monoclinic Sb<sub>4</sub>S<sub>3</sub>Se<sub>3</sub> (space group No. 6), under biaxial strain of +2.4% in the (001) plane, other dimensions fixed; PBE+D3(BJ); CBM effective mass 0.39 m_0
cubic Ca<sub>3</sub>VSe<sub>4</sub> (space group No. 221); LDA+U; CBM effective mass 0.96 m_0